{"compound": "splitting of the Si–N linkage of Si(NHSiH3)(OSiH3)(OH)-NHSiH3 (a molecular model of silicon oxynitride) by the OH⁻ anion in aqueous media", "system": "plus 3 explicit H2O, etchant conc. 1 M, proceeding associatively", "method": "r2SCAN-D4/SMD//B3LYP-D4", "remark": "this method missed its lab check; the change with temperature is unreliable; ωB97M-V's Si-N barriers are far below those from measured etch rates", "log10 of the per-bond transition state theory rate in s⁻¹ at 80 °C in 1 M etchant": 6.0}
{"compound": "pair of neutral He and Te atoms in vacuum", "system": "ΔE = E_pair − ΣE_atom, lowest electronic state identified", "method": "scalar-relativistic Hartree-Fock", "remark": "not checked against measurements", "pair interaction energy at an interatomic distance of 0.1 Å [eV]": 6965.7, "pair interaction energy at an interatomic distance of 0.125 Å [eV]": 4814.1, "pair interaction energy at an interatomic distance of 0.15 Å [eV]": 3516.6, "pair interaction energy at an interatomic distance of 0.2 Å [eV]": 2101.6, "pair interaction energy at an interatomic distance of 0.25 Å [eV]": 1357.5, "pair interaction energy at an interatomic distance of 0.3 Å [eV]": 908.0}
{"compound": "tantalum disilicide", "space_group": "P6222", "system": "neutral vacant silicon site", "method": "PBEsol on r2SCAN geometries", "remark": "not checked against measurements", "formation energy relative to bulk Si [eV]": 2.31}
{"compound": "amorphous phase of In-Ga-Zn-O with 4:2:3 cation stoichiometry", "system": "O atom (neighbours In at 2.09 Å (which has 5 O), In at 2.12 Å (5 O), In at 2.20 Å (6 O); H at 2.30 Å; 2.3 Å from the defect) at interstitial H (charge -1; as H on metal; nearest metals Zn at 1.6 Å, In at 1.9 Å, In at 2.4 Å, In at 3.1 Å and In at 3.2 Å)", "method": "LAK on r2SCAN geometries", "remark": "such values missed their lab check; a learned potential made the glass; usually not the lowest form at this charge; includes a lasting rearrangement of the glass", "¹⁷O NMR quadrupolar coupling parameter C_Q [MHz]": 5.01, "asymmetry parameter η of the electric field gradient tensor": 0.45}
{"compound": "substitutional N at the O site in low-density amorphous InGaZnO4 (ρ = 4.75 g/cm³)", "system": "oxygen site, original nearest neighbors: Ga 1.82 Å, In 2.15 Å, In 2.16 Å", "method": "HISS", "remark": "a learned potential made the glass; not checked against measurements, and a related check on crystals missed; one site in one model", "energy of the oxygen vacancy filling reaction with half a molecule of N2 (defect charge 0 unfilled and -1 filled, Fermi level at the conduction band minimum, negative if favoured) [eV]": -0.34, "energy of the oxygen vacancy filling reaction with half a molecule of N2 (defect charge +2 unfilled and -1 filled, Fermi level at the conduction band minimum, negative if favoured) [eV]": -1.56}
{"compound": "vacancy-compensated Be-doped wurtzite AlN (Be on 18.8% of cation sites, vacancies on 6.25% of N sites)", "system": "unstressed, disorder represented by a single Al39Be9N45 quasirandom cell", "method": "DFT-PBEsol", "remark": "the same calculation in r2SCAN+rVV10 missed its lab check", "electromechanical coupling factor kt² [%]": 7.7}
{"compound": "tantalum(III) nitride", "space_group": "P-62m", "system": "V_N–O complex, O uptake from H2O with H2 evolution, at a site bordered by 5 Ta, counting the cost of creating the vacancy by moving one N to its elemental phase", "method": "r2SCAN+rVV10 on rescaled r2SCAN geometries", "remark": "not checked against measurements", "solution energy without ZPE correction [eV]": 1.88, "zero-point-corrected dissolution energy (zero-point term from r²SCAN) [eV]": 1.67}
{"compound": "the gas-phase dissociative electron attachment e⁻ + InF(OH) → InF⁻ + OH", "method": "r2SCAN-D4//ωB97X-D3(BJ)", "remark": "not checked against measurements", "Eth (thermochemical, 0 K) [eV]": 1.29}
{"compound": "an interstitial O2 molecule in amorphous In-Ga oxide (In:Ga = 1:2)", "system": "at a site beside a void where it rests at charge 0 as a triplet O2 molecule, with O bonded to no metal, and O bonded to no metal", "method": "DFT-HSE06", "remark": "a learned potential made the glass; not checked against measurements, and a related check on crystals missed; one site in one model; includes a lasting rearrangement of the glass", "effective correlation energy U [eV]": 0.14}
{"compound": "InF3(01-12) slab", "system": "reaction In* + 3 F* + CH4(g) → In vacancy + InF2(CH3)(g) + HF(g) at a top In atom (originally bonded to 6 F), simulation cell with a 1.17 nm² cross-section parallel to the surface", "method": "rev-vdW-DF2//r2SCAN+rVV10", "remark": "r2SCAN+rVV10 missed its lab check on which materials etch", "overall reaction energy, normalized per atom removed [eV]": 4.63}
{"compound": "aqueous [In(C2H6O2)(H2O)5]³⁺", "system": "octahedral, singlet, ligand bound by 1 alcohol OH, protonated at alcohol O and coordinated alcohol O; ligand, in any protonation state: ethylene glycol", "method": "ωB97M-V/SMD//B3LYP-D4 with no outer waters", "Wiberg bond order from In to the ligand's alcohol OH": 0.31, "lowest In–O(H2O) WBI": 0.33, "maximum In–OH₂ Wiberg bond index": 0.34}
{"compound": "amorphous Si3N4 network", "system": "one H2 molecule, single-cell bottleneck, center-to-nearest-atom distance 1.76 Å in the pristine glass, closest approach 1.89 Å between H and N", "method": "transition-state theory on r2SCAN+rVV10", "remark": "not checked against measurements; a learned potential made the glass; for the intact gas, which may also react with the glass; the gas reacts beyond the saddle; uncertain by an order of magnitude or more; a real film may be far more permeable", "log_10 of the 25 °C dilute-gas permeability through that cell, expressed in mol s⁻¹ m⁻¹ Pa⁻¹": -63.1, "log_10 of the 200 °C dilute-gas permeability through that cell, expressed in mol s⁻¹ m⁻¹ Pa⁻¹": -44.7, "log_10 of the 400 °C dilute-gas permeability through that cell, expressed in mol s⁻¹ m⁻¹ Pa⁻¹": -35.5, "log_10 of the 900 °C dilute-gas permeability through that cell, expressed in mol s⁻¹ m⁻¹ Pa⁻¹": -26.1}
{"compound": "rock-salt MgO supercell with 8 of its 16 Mg atoms replaced by Ca", "system": "P1, one SQS, σij = 0", "method": "DFT-PBEsol", "remark": "not checked against measurements", "lowest optical phonon frequency ω(Γ) for the 32-atom cell with no LO-TO correction [1/cm]": 79, "frequency of the hardest optical Γ mode in the 32-atom cell with no LO-TO correction [1/cm]": 575}
{"compound": "monoclinic hafnium(IV) oxide", "space_group": "P21/c", "system": "hafnium-site magnesium next to interstitial hydrogen, charge 0, spin 1/2, about C1 symmetry, nucleus: Hf with 7 O at 2.06 to 2.17 Å, 2.06 Å from the atom with the most spin", "method": "PBEsol on HSE06 geometries", "remark": "this charge is never the stable one; the isotropic part lacks core polarization", "¹⁷⁷Hf isotropic hyperfine parameter a_iso [MHz]": -18.3, "axial part (A∥ − A_iso)/2 of the ¹⁷⁷Hf hyperfine tensor [MHz]": 0.53}
{"compound": "NaTl-type LiZn", "space_group": "Fd-3m", "system": "relaxed using the r2SCAN functional", "method": "PBEsol + Boltzmann transport with a constant mean free path", "remark": "the same calculation in r2SCAN missed its lab check", "ordinary RH at 295 K (low-field limit, negative if electron-like) [×10⁻¹⁰ m³/C]": 0.505}
{"compound": "gas-phase reaction TiCl3(NCO) → TiCl3 + NCO", "method": "a collision-limit estimate on r2SCAN-D4//PBE0-D3(BJ)", "remark": "not checked against measurements", "upper limit of log10 k∞ (k∞ in s⁻¹) at 200 °C": -26.4, "upper limit of log10 k∞ (k∞ in s⁻¹) at 300 °C": -18.5, "upper limit of log10 k∞ (k∞ in s⁻¹) at 400 °C": -13.0}
{"compound": "pair of neutral K and Mn atoms in vacuum", "system": "minimum-energy electronic state among those found", "method": "scalar-relativistic r2SCAN", "E(next) − E(lowest) for the electron configurations found at R = 0.9 Å [eV]": 0.82, "E(next) − E(lowest) for the electron configurations found at R = 1 Å [eV]": 0.04, "E(next) − E(lowest) for the electron configurations found at R = 1.1 Å [eV]": 0.04, "E(next) − E(lowest) for the electron configurations found at R = 1.2 Å [eV]": 0.02, "E(next) − E(lowest) for the electron configurations found at R = 1.3 Å [eV]": 0.23, "E(next) − E(lowest) for the electron configurations found at R = 1.4 Å [eV]": 0.32}
{"compound": "the (20-23)[1-210] symmetric tilt grain boundary in hcp Hf", "method": "DFT-r2SCAN", "site-to-nucleus distance of the largest interstitial site [Å]": 2.26}
{"compound": "reactant complex of the gas-phase abstraction Cu(iPr-amd) + CH3 → Cu(CH3CH(CH3)NC(CH3)NC(CH3)CH3) + CH4", "system": "doublet; iPr-amd: N,N'-diisopropylacetamidinate", "method": "ωB97X-D3(BJ)", "C–H distance (bond broken in the reaction) [Å]": 1.14, "Mayer bond order of the C–H bond broken in the reaction": 0.80, "r(C–H) for the bond made in the reaction [Å]": 2.86, "C-H MBO (bond formed on reaction)": 0.00}
{"compound": "bare W(110)", "system": "reaction [C2H6N]* + AlMe3 → Me* + [C2H6N]AlMe2 (AlMe3 = trimethylaluminium) at a full inhibitor layer of bis(dimethylamino)dimethylsilane (bound by SiMe2(NMe2)2 → SiC4H12N* + C2H6N*; 1.3 per nm²), 1.48 nm² cell, gas at 10 Pa", "method": "transition-state theory on optB88-vdW//r2SCAN+rVV10", "remark": "not checked against measurements; from a constrained structure, not a true saddle; with estimated vibrations", "base-10 logarithm of the per-site net rate in s⁻¹ at 150 °C, assuming no competing reactions": 3.1, "base-10 logarithm of the per-site net rate in s⁻¹ at 250 °C, assuming no competing reactions": 2.8, "base-10 logarithm of the per-site net rate in s⁻¹ at 350 °C, assuming no competing reactions": 2.1}
{"compound": "elemental silicon", "system": "aluminum substitutional next to a gold substitutional, charge +1, spin 1/2, about Cs symmetry, nucleus: Si with 3 Si at 2.33 to 2.37 Å and 1 Au at 2.45 Å, 4.12 Å from the atom with the most spin, mean of 2 alike", "method": "PBEsol on HSE06 geometries", "remark": "rough, as it's sensitive to the k-mesh; the isotropic part lacks core polarization", "²⁹Si a_iso [MHz]": -11.1, "²⁹Si anisotropic hyperfine parameter b (with A∥ = a + 2b) [MHz]": -6.35}
{"compound": "exchange reaction AlF3(g) + Al(C2H5)3(g) → Al(C2H5)F2(g) + Al(C2H5)2F(g)", "method": "ωB97M-V//ωB97X-D3(BJ)", "remark": "not checked against measurements", "H(products) − H(reactants) at 298 K [kJ mol⁻¹]": -38.2, "Gibbs free energy of reaction at 100 °C and 1 bar [kJ mol⁻¹]": -47.8, "Gibbs free energy of reaction at 200 °C and 1 bar [kJ mol⁻¹]": -50.4, "Gibbs free energy of reaction at 300 °C and 1 bar [kJ mol⁻¹]": -53.0, "Gibbs free energy of reaction at 400 °C and 1 bar [kJ mol⁻¹]": -55.6}
{"compound": "bare (001) surface of C54-TiSi2", "system": "C atom (bonded to 3 H and Al, and to Ti of the surface; one of 2 alike) of intact adsorbed AlMe2(OiPr), coverage 0.64 × 10¹⁴ cm⁻²", "method": "r2SCAN ΔSCF on r2SCAN+rVV10 geometries", "remark": "not checked against measurements; the thin slab distorts; the surface is metastable, as it has a lower form; a bond of the surface opens", "C 1s core-level shift vs. C bonded to 3 H and Al in gaseous AlMe2(OiPr) (adsorbate-free surface work function added) [eV]": -1.70, "initial-state part of the C 1s shift (relative to C bonded to 3 H and Al in gaseous AlMe2(OiPr), after adding the adsorbate-free surface's work function) [eV]": 0.89, "final-state (screening) part of the C 1s shift (relative to C bonded to 3 H and Al in gaseous AlMe2(OiPr), after adding the adsorbate-free surface's work function) [eV]": -2.59}
{"compound": "a-Al2O3 (7.2 OH/nm²)", "system": "reaction [C5H9O2]* + MoCl5 → Cl* + [C5H9O2]MoCl4* at a full inhibitor layer of pivalic acid (bound by tBuCOOH + OH* → C5H9O2* + H2O; 3.6 per nm²), 1.11 nm² supercell, gas pressure 10 Pa", "method": "transition-state theory on r2SCAN+rVV10", "remark": "not checked against measurements; from a constrained structure, not a true saddle; one patch of a glass that a learned potential made; the slab has a lower form; with estimated vibrations", "Arrhenius activation energy at 400 °C, relative to the adsorbed state [eV]": 3.41, "log10 of the prefactor of the reaction from the adsorbed state in s⁻¹ at 400 °C": 10.3, "lg(k/s⁻¹) for the reaction starting from the adsorbed state, 400 °C": -15.2, "log10 of the reaction probability at 400 °C": -29.7}